Calculated properties

Within r2SCAN meta-GGA, a Cr_Ge center in Ge-I (neutral defect with 2 unpaired electrons) is found to have a Cr–Ge distance to the 4 nearest Ge neighbors of 2.45 angstrom and a force constant k of the Cr–Ge stretch (4 nearest Ge atoms) of 6.8 eV/Å².
An O atom (bonded to 1 In and 2 Ga at 1.82 to 2.14 Å) (the higher in coupling of 2 such) in a-In-Ga-O (cation ratio In:Ga = 1:5) (non-defective cell, melt-quench realization 4) was studied in r2SCAN with semicore states (remark: such values missed their lab check; a learned potential made the glass), where its ¹⁷O quadrupolar coupling constant C_Q equals 6.23 MHz.
the surface reaction RuO4_ads → RuO3_ads + O_ads on Ru(0001) with 5.9 × 10¹⁴ cm⁻² of preadsorbed CH3 (1.02 nm² of surface per periodic cell) was studied in harmonic transition-state theory on RPBE//rev-vdW-DF2 (remark: an adsorbed state may be short-lived; it may split as it lands; may be too fast, as any rise to the separated fragments isn't counted), where its base-10 logarithm of the forward reaction rate constant in s⁻¹ at 200 °C equals 13.0, its base-10 logarithm of the forward reaction rate constant in s⁻¹ at 300 °C equals 13.1 and its base-10 logarithm of the forward reaction rate constant in s⁻¹ at 400 °C equals 13.1.
antipolar orthorhombic Pbca Hf0.75Zr0.25O2 with an uncompensated oxygen-vacancy concentration of 6.25% of O sites (zero pressure, one Hf24Zr8O60 SQS) was studied in DFT (PBEsol) (remark: not checked against measurements), where its energy relative to the polar orthorhombic Pca2_1 phase equals -18.4 meV per formula unit.
A Cl atom (bonded to Si; one of 3 alike) of intact adsorbed Si2Cl6 on non-crystalline HfO2 carrying 6.7 OH per nm² of surface (θ = 0.84 nm⁻²) was studied in HSE06 ΔSCF on r2SCAN+rVV10 geometries (remark: not checked against measurements; one small patch, and a learned potential made the glass; at best metastable, as a reacted form is lower), where its Cl 2p3/2 binding energy shift relative to Cl bonded to Si in gas-phase Si2Cl6 equals -2.58 eV.
Within r2SCAN ΔSCF on HSE06 geometries, an O atom (bonded to 3 Al at 1.78 to 1.83 Å; 2.6 Å from the defect's centre; 2.3 Å into the amorphous Al2O3 from the interface) at an O vacancy (charge 0; at the interface) in a stack of orthorhombic Hf0.5Zr0.5O2(100) film on an amorphous Al2O3 substrate (remark: atoms' shifts narrowly missed their lab check; one small model of the interface; the alloy is an ordered stand-in) is found to have an O 1s core-level shift relative to the same atom in the defect-free structure of -0.02 eV.
Within optB88-vdW//rev-vdW-DF2, Si2Cl6* → 2 SiCl3* on F-precovered, Si-terminated NbSi2(10-12) (13.7 F nm⁻²) (1.53 nm² of surface per periodic cell) (remark: the same calculation in rev-vdW-DF2 missed its lab check on clean surfaces' barriers; the surface itself rearranges; the barrier may be too high, as the path starts above the reactants' lowest state; the layer rearranges into a higher form than its reference, and a lower one may exist; may include a further rebuilding of the surface; no saddle, and the path may rise further) is found to have an energy barrier of the proposed pathway from the adsorbed reactant of 3.28 eV.
Within r2SCAN meta-GGA, Si on Ga's site next to a vacancy of Ga in wurtzite GaN (P63mc) (charge -1, C1 symmetry, local vibrational mode: the 5th highest of 6 found about its light atoms, in a phonon gap) (remark: the defect has a further local mode, which wasn't calculated) is found to have a normalised kinetic energy distribution (KED) weight of the N atom contributing less to the mode out of 2 nearby of 0.02, a fraction of the mode's kinetic energy on a nearby Ga atom of 0.02 and an angle between the c axis and the displacement of the defect Si atom of 69 degrees.
O_As-Si_Ga in ZB AsGa (charge 0, Cs symmetry, local vibrational mode: the 4th highest of 4) was studied in r2SCAN meta-GGA, where its harmonic frequency equals 321 cm^-1, its wavenumber ν̃ in the harmonic approximation (Si-30 replacing Si-28 on the defect's Si site) equals 314 cm^-1 and its harmonic LVM frequency with the defect's ¹⁶O replaced by ¹⁸O equals 318 cm^-1.
Within G0W0@ωB97X-D3(BJ)//ωB97X-D3(BJ), gaseous SiMe2F2 (name: difluorodimethylsilane) is found to have an EB of occupied level 1 (numbered from the HOMO, degenerate levels grouped) of 11.7 eV, an EB of occupied level 2 (numbered from the HOMO, degenerate levels grouped) of 13.7 eV, an EB of occupied level 3 (numbered from the HOMO, degenerate levels grouped) of 14.4 eV, an EB of occupied level 4 (numbered from the HOMO, degenerate levels grouped) of 14.5 eV, an EB of occupied level 5 (numbered from the HOMO, degenerate levels grouped) of 14.7 eV and an EB of occupied level 6 (numbered from the HOMO, degenerate levels grouped) of 15.1 eV.
Within r2SCAN+rVV10, a ZrSe2-supported SnSSe layer (S-Sn-Se upward) in AbC CaB registry (sites labeled bottom to top, uppercase for anions and lowercase for cations, strained to the same lattice parameter) (remark: not checked against measurements) is found to have a stacking energy relative to AbC AbC of 87.20 meV per unit cell, a spacing of the atomic planes bounding the van der Waals gap of 3.728 angstrom and an electrostatic potential of the top vacuum region relative to the bottom one of 400.5 mV.
Sc_Al-Ti_Al in 2H-AlN (charge -1, spin 1, about Cs symmetry, nucleus: Ti with 4 N at 2.03 to 2.22 Å, part of the defect and with the most spin) was studied in HSE06 hybrid DFT (remark: not checked against measurements), where its CQ(⁴⁷Ti) equals 15.7 MHz and its electric field gradient asymmetry parameter equals 0.55.
SiF3N(CH3)2* decomposition to N(CH3)2* and SiF3* over the Si-terminated (210) facet of HfSi (lattice parameters ordered b < c < a) was studied in RPBE//rev-vdW-DF2 (remark: not checked against measurements), where its energy of reaction with all species adsorbed separately equals -0.30 eV.
the oxygen vacancy near the interface of nitridation-treated SiO2 on the polar surfaces of 4H-SiC (2.3 Å into the amorphous SiO2 from interface 1, the Si face, (0001), of 4H-SiC against nitrided SiO2, total charge 0, reaction: among the atoms of Si-Si + HF, a step that breaks Si-Si and F-H and forms Si-H, Si-H and Si-F) was studied in r2SCAN+rVV10 + transition-state theory with a kT/h prefactor (remark: one path at one site in one model; a more direct path may be much lower; not checked against measurements), where its base-10 logarithm of the zero-point-corrected forward rate in s⁻¹ at 125 °C equals -6.4, its base-10 logarithm of the zero-point-corrected forward rate in s⁻¹ at 400 °C equals 1.7, its log10 k_−1 (k_−1 in s⁻¹, reverse step, ZPE-corrected) at 125 °C equals -4.4 and its log10 k_−1 (k_−1 in s⁻¹, reverse step, ZPE-corrected) at 400 °C equals 2.9.
Within r2SCAN meta-GGA, SnO2 (tin oxide) (P4_2/mnm, No. 136) (rutile-type structure, uniaxial tension along [100], other stresses relaxed) (remark: past the first instability in r2SCAN) is found to have a min. phonon freq. (25% tensile strain, small-supercell q-points, excl. Γ acoustic modes, imaginary if < 0) of -1.83 THz.
an extra Ir atom in amorphous GeSe2 (mean over cells' lowest sites) was studied in PBEsol on r2SCAN geometries (remark: not checked against measurements; a learned potential made the glass; the guest binds to a flaw of the glass in some cells), where its transition level (−/+) above Ev equals 0.54 eV.
The reaction Si-H* + Ni(acac)2 → Si-Ni(acac)* + Hacac (ligand exchange on a hydrogen-ended surface) on Si(100)-(2×1), with one H on each dimer atom (1.18 nm² cell) was studied in transition-state theory on r2SCAN+rVV10 (remark: not checked against measurements; a structure isn't fully relaxed; crowded by its periodic images; the products lie above the transition state), where its log10 of the rate constant in s⁻¹ from the adsorbed state at 100 °C equals -1.8, its log10 of the rate constant in s⁻¹ from the adsorbed state at 200 °C equals 1.3, its log10 of the rate constant in s⁻¹ from the adsorbed state at 300 °C equals 3.3 and its log10 of the rate constant in s⁻¹ from the adsorbed state at 400 °C equals 4.7.
Within r2SCAN meta-GGA, a Mn_Zn center in S3SeZn4 (P-43m, No. 215) (ordered alloy) is found to have an unpaired electron count at charge +1 of 4, an unpaired electron count at charge 0 of 5, a Mn local moment for q = +1 (PAW sphere) of 4.01 μ_B and a Mn local moment for q = 0 (PAW sphere) of 4.36 μ_B.
Within DFT-LDA, an uncharged 180° domain wall in an SnS-type monolayer of Sn2STe (Sn and S above, Sn and Te below) (started on a row with a lower metal, two walls per 10 cells) (remark: not checked against measurements; the wall may be at a saddle, and functionals differ widely) is found to have a domain wall formation energy (< 0 when stripe domains are lower in energy) of 27.87 meV/Å, a wall width from the steepest gradient between rows of 5.0 angstrom and a ratio of the peak polar displacement between domain walls to that of the monodomain layer of 0.99.
An Al_Pb center in antiferroelectric O3PbZr (4h lattice site, first shell of 8 O atoms, mean neighbour separation 2.73 Å) was studied in r2SCAN with HSE06 band edges (remark: a further charge may be stable; this method missed its lab check), where its lowest stable net charge equals -1 e.
Within G0W0@ωB97X-D3(BJ)//ωB97X-D3(BJ), gaseous Ru(CO)3(thf) (name: tricarbonyl(tetrahydrofuran)ruthenium) (remark: not checked against measurements) is found to have an EB of occupied level 1 (numbered from the HOMO, degenerate levels grouped) of 7.3 eV, an EB of occupied level 2 (numbered from the HOMO, degenerate levels grouped) of 7.5 eV, an EB of occupied level 3 (numbered from the HOMO, degenerate levels grouped) of 8.1 eV, an EB of occupied level 4 (numbered from the HOMO, degenerate levels grouped) of 9.1 eV, an EB of occupied level 5 (numbered from the HOMO, degenerate levels grouped) of 11.4 eV and an EB of occupied level 6 (numbered from the HOMO, degenerate levels grouped) of 13.1 eV.
TiO2 (rutile phase, 16-f.u. supercell, 1 O replaced with S) (stress-free, space group Fmm2, the ideal rutile cell's axes a ≤ b, single domain at 0 K and fixed strain) was studied in DFT (PBEsol) (remark: the same calculation in r2SCAN+rVV10 missed its lab check; the rutile cell can't hold a distortion that may lower it; the cell is polar, so this may be a frozen ferroelectric's response; undoped rutile TiO2 comes out much too soft), where its ΔD/(ε0 ΔE) along c between E = ±1 MV/cm equals 287, its c-axis induced polarization at E = 1 MV/cm equals 25.35 μC/cm2 and its Wst (1 MV/cm, E ∥ c) equals 10.65 J/cm³.
Within RPBE//rev-vdW-DF2, AlH(CH3) adsorbed on Al/Cu-terminated θ-CuAl2(101) (remark: the same calculation in rev-vdW-DF2 missed its lab check) is found to have a reaction energy for formation from Al(s) and CH4(g) of 0.44 eV.
Within DD-PBE0 on r2SCAN+rVV10 geometries, hafnium-substituted rock-salt MgO with 2 Mg vacancies, 2 Hf for Mg per 16 formula units (lowest-energy config. found, stress = 0, SG C2/m) (remark: not checked against measurements) is found to have a calculated band gap Eg of 7.29 eV.
the reaction Si2H6* → 2 SiH3* on Co/Si-terminated CoSi(100) precovered with 8.5 Cl per nm² (1.17 nm² of surface per periodic cell) was studied in r2SCAN+rVV10//rev-vdW-DF2 (remark: not checked against measurements; the surface itself rearranges; it may split as it lands; the slab's lower magnetic state isn't used), where its energy of reaction with all species adsorbed separately equals 0.04 eV.
Within PBEsol ΔSCF on r2SCAN+rVV10 geometries, a Cl atom (in Cl2Mo; bonded to Mo; Cl-Mo 2.24 Å) of the adsorbed product of the step O-H* + (O)2MoCl3* → (O)3MoCl2* + HCl (earlier: MoCl5 binds at O-H and loses Cl as HCl, then the grafted group loses Cl as HCl to another O-H) on non-crystalline SiO2 carrying 4.1 OH per nm² of surface (θ = 0.69 nm⁻²) (remark: its lab check passed, but had no case like this; one small patch, and a learned potential made the glass; the surface is metastable, as it has a lower form; the product may have lower forms) is found to have a Cl 2p3/2 BE (vs. E_vac of the adsorbate-free surface, one-point calibration to experiment) of 205.37 eV.
An O atom (neighbours Ga at 1.78 Å (which has 4 O), In at 2.11 Å (5 O), In at 2.15 Å (6 O); 2.78 Å from the defect) at an O vacancy holding one H (charge +1; as H on metal; the missing O was bonded to 3 Ga; nearest metals Ga at 1.6 Å, Ga at 2.8 Å, Ga at 2.9 Å, In at 3.1 Å and Ga at 3.5 Å) in a-In-Ga-O (cation ratio In:Ga = 1:2) was studied in HSE06 on r2SCAN geometries (remark: such values missed their lab check; a learned potential made the glass), where its ¹⁷O quadrupolar coupling constant C_Q equals 5.01 MHz and its quadrupolar asymmetry parameter ηQ equals 0.74.
Within HSE06 hybrid DFT, a Tc-on-Ga substitution in monoclinic IGZO (P2/m, No. 10) (Ga and Zn ordered in rows, charge 0, spin 2, about Cs symmetry, nucleus: In with 6 O at 2.14 to 2.22 Å, 3.64 Å from the atom with the most spin, mean of 2 alike) (remark: the isotropic part lacks core polarization) is found to have a smallest-magnitude principal value of the ¹¹⁵In hyperfine tensor of 18.9 MHz, a ¹¹⁵In A-tensor principal component (middle in magnitude) of 18.9 MHz and a ¹¹⁵In hyperfine A-tensor eigenvalue with the largest absolute value of 21.9 MHz.
V_O near the amorphous-Al2O3/SnO(001) interface (7.6 Å into the SnO from interface 2, at a site bonded to 4 Sn, Fermi level at the VBM of SnO, against O2 molecules) was studied in r2SCAN+rVV10 (remark: one site in one model; not converged with the cell's size; not checked against measurements), where its formation energy (q = +2) equals 4.99 eV.
An O atom (bonded to 3 In and 1 Ga; 3.96 Å from the defect) at an O vacancy with one H 2.1 Å away (charge -1; as H on metal; the missing O was bonded to 3 In; the metals nearest to the vacant site are In at 1.8 Å, In at 2.1 Å, In at 2.5 Å, In at 3.7 Å and In at 3.7 Å) in amorphous indium gallium zinc oxide with an atomic ratio of In:Ga:Zn = 3:1:2 was studied in LAK on r2SCAN geometries (remark: such values missed their lab check; a learned potential made the glass; the structure isn't a minimum in HSE06; it may ionize in a larger cell; metals trap two of the electrons, and in HSE06 such forms are almost never as stable as charge +1), where its ¹⁷O quadrupolar coupling constant C_Q equals -2.04 MHz.
O_N-O_i in beta-N4Si3 (nitrogen site having 3 silicon neighbours, mean distance 1.73 Å, excess of spin-up over spin-down worth 1 μB at charge 0 and 0 μB at charge -1) was studied in DD-r2SCAN (remark: from an extrapolated curve; such barriers missed their lab check, and real ones can be far lower), where its activation barrier for capture of an electron at charge 0, Marcus model equals 1.95 eV, its Eb,p (classical, CC diagram, q = -1 before capture) equals 0.01 eV and its activation barrier for capture of a hole at charge -1, Marcus model equals 0.02 eV.
Within LAK on r2SCAN geometries, an O atom (bonded to 2 Ga and 1 Zn at 1.81 to 2.01 Å) in amorphous indium gallium zinc oxide with an atomic ratio of In:Ga:Zn = 1:2:1 (non-defective cell, melt-quench realization 6) (remark: such values missed their lab check; a learned potential made the glass) is found to have a ¹⁷O quadrupolar coupling constant C_Q of 4.75 MHz.